DFT results

InGaTe2 (space group P4/mmm); DFT (PBEsol); density of states within about 0.2 eV of the Fermi level: 0.442 states/eV per atom; mean Fermi velocity: 7.902 10⁵ m/s
YAg2 (space group I4/mmm); DFT (PBEsol); density of states within about 0.2 eV of the Fermi level: 0.403 states/eV per atom; mean Fermi velocity: 5.816 10⁵ m/s; Drude plasma energy (mean over directions): 4.574 eV; Drude plasma energy (in the basal plane): 4.771 eV; Drude plasma energy (along c): 4.153 eV; resistivity times mean free path, ρλ (mean over directions): 15.81 10⁻¹⁶ Ω m²
tetragonal HfNbO₆Sn₂ (space group P4/mmm); DFT (PBEsol); density of states within about 0.2 eV of the Fermi level: 0.337 states/eV per atom
trigonal ordered Sn₀.₆₂₅Si₀.₃₇₅ (space group P3m1); DFT (PBE); density of states within about 0.2 eV of the Fermi level: 0.164 states/eV per atom